Formula & Symmetry & Functional & Formation energy [eV per atom] \\
\hline
Zr3TlC & Pm-3m & r2SCAN & -0.53 \\
Li3P2 & I4/mmm & r2SCAN & -0.58 \\